## S6Sn2Zr (P-3m1)
RPBE results
conduction-band effective mass: 0.66 m₀

## MoSSe7W3 (P3m1), +2% biaxial strain in the (0001) plane, other dimensions held
optB88-vdW results
conduction-band effective mass: 0.47 m₀

## Sc2GaAlO6 (Cm), +3.6% biaxial strain in the (100) plane, other dimensions held
PBEsol results
conduction-band effective mass: 0.43 m₀

## SiGe (P-3m1)
PBE results
conduction-band effective mass: 0.22 m₀

## Li4SiGeO6 (Cm)
PBEsol results
conduction-band effective mass: 0.57 m₀

## HfN4O2PbSi2 (P1)
PBE results
conduction-band effective mass: 0.82 m₀

## KInP2S7 (C2), -3% biaxial strain in the (010) plane
PBEsol results
conduction-band effective mass: 1.27 m₀

## ordered Si0.25Ge0.75C (P-43m), +1% uniaxial strain along [001]
AM05 results
conduction-band effective mass: 0.39 m₀

## AlAsGa2Sb2 (P3m1)
r²SCAN results
conduction-band effective mass: 0.09 m₀

## NaHSO4 (P21/c)
SCAN results
conduction-band effective mass: 0.54 m₀

## InGa4P5 (R3m), at 1.5 GPa
PBEsol results
remark: doubtful
conduction-band effective mass: 0.20 m₀

## AlB3N4 (Pmm2), at 3 GPa
vdW-DF2 results
conduction-band effective mass: 0.97 m₀

## Cd2MgTe4Zn (Pm), at 6 GPa
PBEsol results
conduction-band effective mass: 0.12 m₀

## Zr2SiGe3N8 (Cm)
PBEsol results
conduction-band effective mass: 0.17 m₀

## ClO4Tl (F-43m), +2.25% biaxial strain in the (110) plane
LDA results
remark: doubtful
conduction-band effective mass: 0.73 m₀

## AlCLi (P63/mmc)
PBE+D3(BJ) results
remark: doubtful
conduction-band effective mass: 0.28 m₀

## Al2GaIn2P5 (Cm), -3% biaxial strain in the (001) plane
PBE results
conduction-band effective mass: 0.36 m₀

## O6Sb2W (Aea2)
r²SCAN results
remark: doubtful
conduction-band effective mass: 1.45 m₀

## rock-salt BrCs (Fm-3m)
LAK results
conduction-band effective mass: 0.38 m₀

## ZrTiO4 (Pmn21), -1% biaxial strain in the (001) plane
PBE results
conduction-band effective mass: 0.98 m₀

## cubic perovskite CaHfO3
r²SCAN results
conduction-band effective mass: 0.52 m₀

## cubic CsSnBr3 (Pm-3m), +2.4% biaxial strain in the (001) plane, other dimensions held
PBEsol results
conduction-band effective mass: 0.11 m₀

## CdMg3O4 (P3m1)
PBE results
conduction-band effective mass: 0.33 m₀

## AlAs2In6P5 (R3m), +1.5% biaxial strain in the (0001) plane
PBEsol results
remark: doubtful: the gap is so narrow that the bands may be inverted
conduction-band effective mass: 0.03 m₀